First-principles data

Within DFT-PBE, Mo2SSe2Te (P21/m) is found to have a calculated band gap of 0.83 eV. the Si2CGe(11-20) surface (R3m) (film thickness 6.8 Å) was studied in DFT-PBEsol, where its density of states within about 0.2 eV of the Fermi level equals 0.300 states/eV per atom. the Si2GeSn(11-20) surface (R3m) (d_slab = 4.1 Å, hydrogen termination) was studied in DFT-PBEsol, where its distance between the film's outermost nuclei other than H equals 2.159 Å and its shortest distance between two atoms other than H equals 2.347 Å. CdZn3O4 (cadmium zinc oxide) (Pm) was studied in DFT-PBEsol, where its lattice constant a equals 5.370 Å, its lattice constant b equals 3.300 Å, its lattice constant c equals 5.803 Å, its density equals 6.017 g/cm³, its mean distance to the nearest neighbour equals 1.991 Å and its β of the conventional cell equals 90.47 °. the Tl3Cl2I(11-20) surface (P-6m2) (film thickness 6.9 Å) was studied in DFT-PBE, where its electron affinity equals 2.98 eV. The (100) face of Al-Cu compound Al2Cu (C2/m) (film thickness 11.9 Å) was studied in DFT-PBEsol, where its work function equals 4.16 eV. Within DFT-r2SCAN, the (001) face of MnSe2 (manganese selenide) (Pa-3) (film thickness 11.6 Å) (remark: not the ground state; doubtful) is found to have a work function of 4.84 eV. Within DFT-r2SCAN, In3Al2AsSb4 (Imm2) is found to have a lattice constant a of 4.451 Å, a lattice constant b of 4.469 Å, a lattice constant c of 31.49 Å, a density of 5.092 g/cm³, a mean distance to the nearest neighbour of 2.694 Å and a mean distance from In to its 4 nearest neighbours of 2.787 Å. A two-dimensional crystal of BiSbI6 (R3) (1 monolayer) was studied in PBE+D3, where its ionization potential equals 6.20 eV. Within PW91, the Ge4Si3C(11-20) surface (P3m1) (film thickness 7.6 Å) (remark: doubtful: it includes the strain energy of another functional's geometry) is found to have a surface energy of 0.76 J/m². The (11-20) surface of LiGaSe2 (R3m) (4.1 Å film) was studied in DFT-PBE, where its calculated band gap equals 2.59 eV. Experiment gives bulk LiGaSe2 (Pna21) a band gap of 3.65 eV (single crystal, 298 K). CsKAgBiI6 (F-43m) was studied in DFT-PBEsol, where its hole mass (harmonic mean over directions) equals 0.304 m_e. Within revPBE, a sheet of HfTe2 (P-3m1) (1 layer) is found to have a work function of 4.59 eV. A Mg dopant on a Ga site (site 2 of 2) in InGa2N3 (indium gallium nitride) (P63mc) (1 out of 12) was studied in optB88-vdW (remark: doubtful: it includes the strain energy of another functional's geometry), where its substitution energy equals 0.53 eV. the zinc-blende CuI(110) surface (film thickness 19.0 Å) was studied in DFT-PBEsol, where its electron affinity equals 3.19 eV. Experimentally, CuI (F-43m) has an electron affinity of 2.1 eV. The (11-20) face of MgSnN2 (magnesium tin nitride) (R3m) (film thickness 5.1 Å) was studied in PBE+D3(BJ), where its surface energy equals 1.68 J/m².